- monoclinic SnPtS4 (space group P2/m, #10), 4 GPa: r²SCAN calculated lowest direct band-gap energy E_dir 0.594 eV